1. molybdenum rhenium selenide MoReSe$_{4}$, 2D slab, biaxial strain ε$_{∥}$ = +0.5%: GGA-PBEsol density of states within about 0.2 eV of the Fermi energy 0.439 states/eV per atom, strain energy E$_{s}$ 0.529 meV per atom, mean in-plane 2D stress (positive = tensile) 0.568 N/m
2. MoSSe (P$\bar{6}$m2), +3% [11$\bar{2}$0] uniaxial strain, lateral dimensions fixed: GFN1-xTB (tight binding) (remark: doubtful: it relaxed to a cell whose proportions differ from the given one's by over 8%) hole eff. mass (directional harmonic avg.) 1.454 m0, strain energy E$_{s}$ 6.833 meV per atom, applied uniaxial stress (σ > 0 for tension) 3.709 GPa